Relaxed structures from a DFT study of the ligand transfer F* + Hacac → acac* + HF, which hands acac to a top In atom (originally bonded to 3 O and 3 F) on fluorinated bixbyite In2O3(111), with 3.4 F per nm²

They can include metastable forms and reference structures, such as a clean host or a free molecule. Learned potentials proposed many of the starting structures, and made any amorphous part.

A slab (C5F12H8In48O68), relaxed in r2SCAN+rVV10 with the first 43 atoms held:
141
Lattice="14.3236 0 0 -7.1618 12.4046 0 0 0 25" pbc="T T F"
F 4.151 0.143 6.001
F 12.12 3.526 6
F 5.206 8.733 6
F -0.077 6.39 6.285
F 1.662 9.144 6.285
F -1.592 9.274 6.285
O 3.451 6.006 6.653
O -3.689 6.41 6.653
O 0.23 12.391 6.653
O 8.844 3.03 6.839
O 5.36 3.228 6.839
O 7.274 6.145 6.839
O 10.521 0.148 6.889
O 2.026 3.216 6.889
O 8.93 9.039 6.889
In -1.907 5.341 7.19
In 3.485 8.084 7.189
In -1.586 11.382 7.19
In 3.672 1.929 7.34
In 7.034 1.99 7.258
In 10.812 2.217 7.339
In 9.079 5.097 7.258
In 5.366 5.315 7.258
In 6.993 8.256 7.339
In -0.003 8.269 7.433
In 1.715 5.209 7.535
In -3.512 8.311 7.536
In 1.789 11.287 7.535
In 0.351 2.24 7.654
In -5.401 10.977 7.654
In 5.042 11.591 7.654
O 1.878 0.639 7.798
O 12.827 1.309 7.797
O 6.772 10.455 7.797
O -0.246 4.362 8.107
O 3.502 10.012 8.106
O -3.265 10.432 8.107
O 5.278 0.785 8.201
O 11.001 4.179 8.202
O 5.2 7.438 8.201
O -1.668 7.31 8.318
O 1.661 7.307 8.317
O -0.001 10.191 8.318
O 7.311 2.259 9.324
O 5.471 4.967 9.339
O 8.727 5.24 9.338
O 10.54 1.839 9.526
O 3.489 2.351 9.532
O 7.459 8.216 9.57
O 1.954 4.876 9.698
O -3.914 8.286 9.733
O 1.958 11.639 9.704
O 0.29 2.017 9.819
O -5.563 11.133 9.834
O 5.249 11.651 9.826
In 2.063 0.872 10.139
In 12.532 1.354 10.126
In 6.869 10.193 10.131
In 5.416 1.294 10.209
In 10.486 4.036 10.195
In 5.587 7.071 10.211
In 0.01 4.134 10.294
In -3.574 10.334 10.334
In 3.553 10.337 10.303
In 7.178 4.147 10.363
In 8.745 1.197 10.456
In 3.839 4.226 10.461
In 1.791 6.921 10.466
In -2.057 7.405 10.49
In 0.247 10.485 10.481
In 8.919 6.998 10.558
O -0.288 6.239 10.758
O 1.877 9.025 10.791
O -1.618 9.542 10.823
O -1.927 3.39 10.911
O 5.166 9.049 10.911
O -3.271 12.381 10.924
O 6.88 0.057 11.107
O 10.818 5.907 11.124
O 3.78 6.437 11.127
O 5.614 3.056 11.378
O 8.886 3.319 11.378
O 7.052 6.063 11.403
O 12.62 0.948 12.267
O 1.652 1.011 12.261
O 7.12 10.518 12.28
O 9.107 0.836 12.463
O 0.29 3.919 12.462
O 3.357 4.097 12.465
O -3.919 10.22 12.538
O 3.595 10.662 12.509
O 9.136 7.489 12.657
O -1.891 7.561 12.749
O 1.492 6.959 12.802
O 0.352 10.207 12.839
In -0.337 6.008 12.942
In 2.069 9.079 12.979
In -0.02 0.05 13.127
In -1.683 3.005 13.069
In 5.299 9.403 13.065
In -1.784 9.661 13.071
In -3.68 12.367 13.098
In 7.306 0.007 13.313
In 3.508 6.06 13.32
In 10.71 6.169 13.293
In 1.908 2.94 13.415
In 8.945 2.91 13.45
In 8.633 9.401 13.387
In 10.819 0.173 13.452
In 5.239 3.166 13.459
In 7.294 6.268 13.487
O -1.946 4.953 13.734
O -1.791 11.676 13.687
O 3.749 8.137 13.772
O 7.04 2.109 13.887
O 8.954 4.994 13.899
O 5.472 5.239 13.892
O 6.841 8.292 13.923
O 3.653 1.863 14.009
O 10.887 2.243 14.012
F 0.004 1.923 14.302
F 5.482 11.527 14.318
F -5.596 11.602 14.29
F 2.165 4.766 14.628
F 1.946 11.923 14.651
F -2.094 9.036 15.15
H -2.718 8.157 15.271
O -4.883 9.085 15.33
O -3.256 7.007 15.353
H 10.384 4.568 16.108
H 6.887 9.077 16.315
C 10.388 6.653 16.415
C 8.939 8.637 16.4
C 10.658 5.273 16.9
H 7.88 10.398 16.924
C 9.456 7.474 17.019
C 7.735 9.317 16.966
H -2.594 5.147 17.068
H 10.102 5.034 17.804
H 8.986 7.126 17.928
H 7.508 9.001 17.981

A slab (C5F12H8In48O68), relaxed in r2SCAN+rVV10 with the first 43 atoms held:
141
Lattice="14.3236 0 0 -7.1618 12.4046 0 0 0 25" pbc="T T F"
F 4.151 0.143 6.001
F 12.12 3.526 6
F 5.206 8.733 6
F -0.077 6.39 6.285
F 1.662 9.144 6.285
F -1.592 9.274 6.285
O 3.451 6.006 6.653
O -3.689 6.41 6.653
O 0.23 12.391 6.653
O 8.844 3.03 6.839
O 5.36 3.228 6.839
O 7.274 6.145 6.839
O 10.521 0.148 6.889
O 2.026 3.216 6.889
O 8.93 9.039 6.889
In -1.907 5.341 7.19
In 3.485 8.084 7.189
In -1.586 11.382 7.19
In 3.672 1.929 7.34
In 7.034 1.99 7.258
In 10.812 2.217 7.339
In 9.079 5.097 7.258
In 5.366 5.315 7.258
In 6.993 8.256 7.339
In -0.003 8.269 7.433
In 1.715 5.209 7.535
In -3.512 8.311 7.536
In 1.789 11.287 7.535
In 0.351 2.24 7.654
In -5.401 10.977 7.654
In 5.042 11.591 7.654
O 1.878 0.639 7.798
O 12.827 1.309 7.797
O 6.772 10.455 7.797
O -0.246 4.362 8.107
O 3.502 10.012 8.106
O -3.265 10.432 8.107
O 5.278 0.785 8.201
O 11.001 4.179 8.202
O 5.2 7.438 8.201
O -1.668 7.31 8.318
O 1.661 7.307 8.317
O -0.001 10.191 8.318
O 7.309 2.26 9.322
O 5.472 4.967 9.339
O 8.73 5.245 9.341
O 10.543 1.837 9.523
O 3.49 2.353 9.531
O 7.46 8.217 9.569
O 1.953 4.878 9.699
O -3.913 8.285 9.735
O 1.96 11.638 9.703
O 0.291 2.017 9.819
O -5.563 11.134 9.833
O 5.25 11.65 9.826
In 2.063 0.873 10.136
In 12.533 1.354 10.125
In 6.869 10.192 10.131
In 5.419 1.296 10.207
In 10.488 4.039 10.196
In 5.586 7.072 10.21
In 0.009 4.136 10.296
In -3.576 10.334 10.331
In 3.554 10.337 10.303
In 7.18 4.149 10.365
In 8.747 1.197 10.451
In 3.839 4.227 10.46
In 1.79 6.922 10.467
In -2.058 7.405 10.497
In 0.247 10.484 10.479
In 8.919 7 10.564
O -0.29 6.242 10.764
O 1.876 9.027 10.793
O -1.62 9.54 10.825
O -1.926 3.389 10.91
O 5.167 9.048 10.913
O -3.27 12.381 10.918
O 6.882 0.053 11.101
O 10.821 5.91 11.133
O 3.779 6.437 11.126
O 5.616 3.056 11.379
O 8.889 3.309 11.367
O 7.049 6.068 11.404
O 12.622 0.946 12.265
O 1.654 1.008 12.261
O 7.124 10.513 12.278
O 9.108 0.832 12.459
O 0.294 3.919 12.46
O 3.359 4.096 12.464
O -3.924 10.226 12.537
O 3.598 10.662 12.508
O 9.138 7.492 12.661
O 1.495 6.961 12.804
O -1.886 7.569 12.781
O 0.349 10.2 12.851
In -0.334 6.011 12.95
In 2.074 9.08 12.979
In -0.02 0.047 13.123
In -1.68 3.005 13.068
In 5.305 9.405 13.067
In -1.791 9.664 13.065
In -3.679 12.374 13.089
In 7.308 0.006 13.307
In 3.508 6.059 13.32
In 10.705 6.157 13.307
In 10.82 0.173 13.449
In 1.908 2.942 13.415
In 8.941 2.903 13.443
In 8.64 9.399 13.394
In 5.241 3.168 13.459
In 7.288 6.274 13.489
O -1.938 4.951 13.735
O -1.789 11.685 13.665
O 3.757 8.138 13.768
O 7.036 2.102 13.886
O 8.92 4.975 13.86
O 5.467 5.243 13.894
O 6.855 8.305 13.942
O 3.652 1.865 14.01
O 10.887 2.241 14.005
F 0.005 1.92 14.299
F 5.486 11.52 14.317
F -5.607 11.59 14.29
F 2.165 4.769 14.626
F 1.95 11.922 14.65
F -2.446 9.261 15.149
H -3.472 9.097 15.297
O -3.582 6.827 15.361
O -4.802 9.169 15.388
H 10.711 4.479 16.235
H 6.974 9.565 16.156
C 10.034 6.501 16.346
C 8.865 8.668 16.413
C 10.112 5.108 16.891
C 7.752 9.514 16.924
H 9.114 4.684 17.009
C 9.152 7.436 16.956
H 8.112 10.532 17.089
H 8.585 7.118 17.821
H 7.316 9.113 17.835
H 10.57 5.137 17.884

A slab (C5F11H7In48O68), relaxed in r2SCAN+rVV10 with the first 43 atoms held:
139
Lattice="14.3236 0 0 -7.1618 12.4046 0 0 0 25" pbc="T T F"
F 4.151 0.143 6.001
F 12.12 3.526 6
F 5.206 8.733 6
F -0.077 6.39 6.285
F 1.662 9.144 6.285
F -1.592 9.274 6.285
O 3.451 6.006 6.653
O -3.689 6.41 6.653
O 0.23 12.391 6.653
O 8.844 3.03 6.839
O 5.36 3.228 6.839
O 7.274 6.145 6.839
O 10.521 0.148 6.889
O 2.026 3.216 6.889
O 8.93 9.039 6.889
In -1.907 5.341 7.19
In 3.485 8.084 7.189
In -1.586 11.382 7.19
In 3.672 1.929 7.34
In 7.034 1.99 7.258
In 10.812 2.217 7.339
In 9.079 5.097 7.258
In 5.366 5.315 7.258
In 6.993 8.256 7.339
In -0.003 8.269 7.433
In 1.715 5.209 7.535
In -3.512 8.311 7.536
In 1.789 11.287 7.535
In 0.351 2.24 7.654
In -5.401 10.977 7.654
In 5.042 11.591 7.654
O 1.878 0.639 7.798
O 12.827 1.309 7.797
O 6.772 10.455 7.797
O -0.246 4.362 8.107
O 3.502 10.012 8.106
O -3.265 10.432 8.107
O 5.278 0.785 8.201
O 11.001 4.179 8.202
O 5.2 7.438 8.201
O -1.668 7.31 8.318
O 1.661 7.307 8.317
O -0.001 10.191 8.318
O 7.309 2.251 9.325
O 5.473 4.963 9.337
O 8.736 5.244 9.344
O 10.543 1.839 9.524
O 3.492 2.349 9.532
O 7.462 8.216 9.57
O 1.952 4.877 9.699
O -3.915 8.281 9.732
O 1.961 11.643 9.703
O 0.29 2.019 9.815
O -5.566 11.138 9.832
O 5.254 11.649 9.828
In 2.064 0.876 10.139
In 12.533 1.356 10.126
In 6.873 10.189 10.142
In 5.416 1.291 10.21
In 10.491 4.047 10.202
In 5.589 7.07 10.212
In 0.009 4.135 10.297
In -3.589 10.333 10.321
In 3.561 10.338 10.303
In 7.181 4.146 10.364
In 8.749 1.2 10.458
In 3.84 4.225 10.461
In 1.792 6.92 10.467
In -2.062 7.394 10.486
In 0.259 10.486 10.468
In 8.917 6.999 10.572
O -0.294 6.246 10.77
O 1.883 9.025 10.785
O -1.617 9.537 10.79
O -1.927 3.392 10.91
O 5.17 9.048 10.914
O -3.267 12.374 10.935
O 6.869 0.043 11.119
O 3.781 6.434 11.126
O 10.831 5.917 11.153
O 5.616 3.053 11.376
O 8.889 3.308 11.37
O 7.045 6.057 11.403
O 1.649 1.02 12.248
O 12.623 0.949 12.264
O 7.136 10.509 12.295
O 9.104 0.824 12.463
O 0.293 3.92 12.459
O 3.355 4.09 12.462
O -3.921 10.208 12.525
O 3.601 10.659 12.507
O 9.125 7.486 12.656
O 1.496 6.96 12.8
O -1.866 7.602 12.812
O 0.355 10.201 12.825
In -0.327 6.007 12.956
In 2.08 9.077 12.971
In -1.788 9.669 12.974
In -0.017 0.05 13.122
In -1.686 3.011 13.07
In 5.307 9.398 13.072
In -3.691 12.351 13.107
In 3.51 6.053 13.321
In 10.698 6.182 13.346
In 0.142 12.391 13.318
In 10.822 0.171 13.449
In 1.907 2.932 13.41
In 8.936 2.898 13.446
In 8.642 9.38 13.43
In 5.239 3.16 13.456
In 7.286 6.262 13.494
O -1.938 4.962 13.729
O -1.801 11.607 13.741
O 3.751 8.133 13.77
O 7.028 2.077 13.88
O 8.924 4.968 13.875
O 5.464 5.227 13.893
O 6.832 8.277 13.93
O 3.661 1.847 13.998
O 10.884 2.238 14.003
F 0.007 1.925 14.296
F 5.483 11.529 14.314
F -5.563 11.658 14.273
F 2.159 4.762 14.62
F 1.938 11.899 14.643
O -3.467 7.028 15.289
O -4.92 9.229 15.373
H 10.264 4.578 16.178
C 10.247 6.687 16.354
C 8.875 8.73 16.424
H 6.865 9.362 16.374
C 10.545 5.332 16.92
C 9.319 7.529 16.986
C 7.729 9.474 17.037
H -2.7 5.235 17.068
H 7.968 10.538 17.083
H 10.022 5.136 17.853
H 8.862 7.193 17.906
H 7.464 9.102 18.024
